Simulation summary

Within transition-state theory on HSE06-D3(BJ)//r2SCAN+rVV10, butanethiol adsorbed on amorphous Si3N4 bearing 4.3 fluorine atoms and 4.3 NH groups per square nanometer (A = 1.16 nm² per cell) (remark: not checked against measurements; one patch of a glass that a learned potential made; the slab has a lower form) is found to have an Ea(molecular desorption, 250 °C) in the Arrhenius rate law of 0.68 eV, a decadic logarithm of the molecular desorption rate constant in s⁻¹ at 150 °C of 8.6, a decadic logarithm of the molecular desorption rate constant in s⁻¹ at 250 °C of 10.2, a decadic logarithm of the molecular desorption rate constant in s⁻¹ at 350 °C of 11.2 and a decadic logarithm of the molecular desorption rate constant in s⁻¹ at 450 °C of 11.9.
Within B2GP-PLYP-D3(BJ)//ωB97X-D3(BJ), the gas-phase dissociative ionization e⁻ + ZnH(NEtMe) → ZnH⁺ + NEtMe + 2 e⁻ (remark: not checked against measurements) is found to have a 0 K thermochemical threshold energy of 10.91 eV.
Within r2SCAN+rVV10, the reaction O-H* + Ta(NMe2)5 → O-Ta(NMe2)4* + HNMe2 (first ligand exchange) on a-Ta2O5 surface, OH coverage 4.7 nm⁻² (A = 1.27 nm² per surface cell) (remark: not checked against measurements; one patch of a glass that a learned potential made) is found to have an E_ads before reaction (negative = bound) of -1.31 eV, an energy of the separated products relative to the separated reactants of -1.75 eV, a reaction energy from separated reactants to separated products, best site found of -1.96 eV, a reaction energy from separated reactants to adsorbed products, before desorption of -2.76 eV and a desorption energy of the gas-phase product of 1.02 eV.
ZrO2:Te (Pca2₁, Te on 6.25% of cation sites) (fully relaxed, one Zr30Te2O64 SQS, uniform switching through the tetragonal P4_2/nmc structure) was studied in LDA (remark: not checked against measurements), where its ferroelectric switching energy barrier equals 50.5 meV per formula unit, its ΔE(reversed − initial), same dopant site occupancy equals 2.1 meV per formula unit and its ½ΔP on switching, c-axis component equals 52.4 μC/cm2.
Within scalar-relativistic CCSD(T), a neutral Sc atom interacting with a neutral As atom in vacuum (head-on impact, CM-frame energies, lowest electronic state obtained) (remark: not checked against measurements) is found to have a distance of closest approach at 3000 eV of 0.3682 Å.
Within r2SCAN+rVV10, HfCl4 adsorbed on Ge(111), with one H on each top Ge atom (coverage 0.80 per nm², intact) is found to have a substrate deformation energy E_def,sub of 0.03 eV, an adsorbate preparation energy of 0.11 eV, an E_int between the deformed adsorbate and surface of -0.56 eV, a nonlocal correlation contribution to the adsorption energy (dispersion) of -0.32 eV, a ΔZPVE upon adsorption of 0.01 eV and a highest harmonic wavenumber of the adsorbate of 386 cm^-1.
gaseous CrO3 (name: chromium trioxide) was studied in B2GP-PLYP-D3(BJ)//ωB97X-D3(BJ) (remark: not checked against measurements; the double hybrid and the other functionals disagree; spin-contaminated), where its vertical electron affinity EA_v equals 2.19 eV, its adiabatic electron affinity equals 1.84 eV and its vertical detachment energy of the anion equals 1.66 eV.
2,2,6,6-tetramethyl-3,5-heptanedione (enol) adsorbed on hydroxylated monoclinic ZrO2(-111), with 4.5 bridging OH per nm² (not dissociated, surface concentration 0.56E14 cm-2) was studied in r2SCAN+rVV10 (remark: not checked against measurements; at best metastable, as a reacted form is lower in r2SCAN+rVV10), where its electronic adsorption energy ΔE_ads, exothermic negative equals -1.38 eV.
Within ωB97M-V//ωB97X-D3(BJ), the gas-phase dissociation PCl2(OiPr)⁻ → PCl2 + OiPr⁻ (remark: not checked against measurements) is found to have a ΔE_diss(0 K) of 2.91 eV.
The reaction C11H19O2* + H2O → Hthd + OH* at a full inhibitor layer of 2,2,6,6-tetramethyl-3,5-heptanedione (enol) (bound by Hthd → C11H19O2* + ½ H2; 1.3 per nm²) on bare copper(111) (A = 1.48 nm² per cell) was studied in r2SCAN+rVV10, where its Bader charge of the reacting H atom at the transition state equals 0.65 e.
The etch step (*O)3Si(OH) + HF(g) → (*O)2SiF(OH) + *OH (HF breaking the Si-O back bond) on amorphous SiO2 with 1.4 free OH per nm² (at the Si that starts bonded to O at 1.62, O at 1.64, O at 1.64 and O at 1.66 Å, whose 1.64 Å bond breaks, 1.45 nm² cell) was studied in HSE06-D3(BJ)//r2SCAN+rVV10 (remark: r2SCAN+rVV10 missed its lab check on barriers; a lower adsorbed state, with the proton already passed, may exist; one patch of a glass that a learned potential made; one site of one small amorphous model; the surface is metastable, as it has a lower form), where its intrinsic activation barrier (referenced to the adsorbed reactants) equals 1.23 eV.
surface-bound SiBr3Cl on (10-11)-oriented hexagonal MoSi2 with silicon termination was studied in rev-vdW-DF2, where its ΔZPVE on adsorption equals 0.02 eV, its net Bader charge of the adsorbate equals -0.02 e, its adsorption-induced work function change at a coverage of one adsorbate per 1.07 nm² equals -0.13 eV and its highest harmonic vibrational frequency of the adsorbate equals 562 cm^-1.